DFT results

the reaction Ru(EtCp)(dmpd)* → Ru(dmpd)* + (EtCp)* on Ru(10-15) precovered with 11.8 H per nm², 1.69 nm² cell, dmpd: 2,4-dimethylpentadienyl / rev-vdW-DF2 (remark: the barrier may be far too high, as the path may not begin at the reactant's lowest pose; DFT didn't follow the whole path) / Ru-C distance in the transition state (breaking bond): 2.60 Å / magnitude of the transition state's imaginary frequency (rigid slab): 95 cm-1 / net Bader charge on the adsorbate in the transition state: -0.24 e / zero-point correction to the forward barrier: -0.13 eV